Computed values

Task: estimate the HSE12s result for AlInPSb (No. 25) (in the InGaPSb lattice).
Answer: calculated minimum vertical band gap 0.927 eV

Task: estimate the WC result for α-gallium(II) telluride (+4.5% [010] uniaxial strain).
Answer: calculated minimum vertical band gap 0.575 eV
Experimentally, unstrained GaTe (monoclinic, C2/m) has a band gap of 1.7 eV.

Q: What does HSE06 give for BaCaLi2P2 (barium calcium lithium phosphide) (No. 164)?
A: The calculated minimum vertical band gap is 1.738 eV.

Q: What does HSE06 give for aluminum monoxycarbide (Al2CO) (No. 122)?
A: The calculated minimum vertical band gap is 3.302 eV.